Computed values

Crystal & Symmetry & Theory & Elastic constant C44 [GPa] & Poisson's ratio (Hill average) & Longitudinal speed of sound in a polycrystal [km/s] & Transverse speed of sound in a polycrystal [km/s] & Elastic Debye temperature [K] \\
\hline
Ir$_{2}$Si & Fm$\bar{3}$m, No. 225 & PBEsol & 44.50 & 0.377 & 4.897 & 2.175 & 299.0 \\
Rb$_{3}$LaBr$_{6}$ & R$\bar{3}$, No. 148 & SevenNet-0 (machine-learned potential) & 3.30 & 0.363 & 1.951 & 0.905 & 84.35 \\